According to DD-PBE0 on HSE06 geometries, C_i–N_i in diamond cubic silicon (charge 0, spin 1/2, about Cs symmetry, nucleus: Si with 4 Si at 2.32 to 2.36 Å, 3.42 Å from the atom with the most spin, mean of 2 alike) (remark: the isotropic part lacks core polarization) has an isotropic part of the ²⁹Si hyperfine tensor of -31.0 MHz and an anisotropic part b of the silicon-29 hyperfine interaction (where A∥ = a + 2b) of -5.10 MHz.